When delafossite cuprous ferrite (gap: HSE06, wavelength: 589, thickness: 100) is calculated with r2SCAN+U, the computed Kane energy of the transition across the least direct gap is 0.30 eV.
When BaZnPF (space group P4/nmm) is calculated with r2SCAN+rVV10, the computed Kane energy of the transition across the least direct gap is 0.00 eV.
When LaGaOS₂ (space group Pbcm, No. 57) is calculated with r2SCAN, the computed Kane energy of the transition across the least direct gap is 0.33 eV.
We ran r2SCAN+U on spinel nickel germanate and found that its computed Kane energy of the transition across the least direct gap is 0.00 eV, its computed height of the onset of absorption above the band gap is 0.94 eV, its birefringence at 589 nm is 0.009 and its refractive index at 589 nm is 2.14.
When CsAs₂Te₄ (space group P1̄, No. 2) is calculated with r2SCAN+rVV10, the computed Kane energy of the transition across the least direct gap is 0.57 eV.
When SrYScTe4 (space group Pnma) is calculated with r2SCAN, the computed Kane energy of the transition across the least direct gap is 0.00 eV.
When K₂GeTe₄ (space group P2₁/c, No. 14) (gap: HSE06, wavelength: 589, thickness: 500) is calculated with r2SCAN, the computed Kane energy of the transition across the least direct gap is 0.08 eV.
We ran r2SCAN+rVV10 on CdZnGe2P4 (space group I-4) (gap: HSE06, wavelength: 589, thickness: 500) and found that its computed Kane energy of the transition across the least direct gap is 3.44 eV.
We ran r2SCAN+U on LaMo₂O₆ (space group P2₁, No. 4) and found that its computed Kane energy of the transition across the least direct gap is 0.07 eV, its computed height of the onset of absorption above the band gap is 0.05 eV, its birefringence at 589 nm is 0.323 and its refractive index at 589 nm is 2.05.
When Sr₂CdP₂ (space group Cmc2₁, No. 36) is calculated with r2SCAN, the computed Kane energy of the transition across the least direct gap is 0.80 eV.
We ran r2SCAN on Mg3Te2Se (space group R-3m) and found that its computed Kane energy of the transition across the least direct gap is 2.41 eV.
When Ca₃Sn₂O₇ (space group Cmc2₁, No. 36) is calculated with r2SCAN, the computed Kane energy of the transition across the least direct gap is 0.12 eV.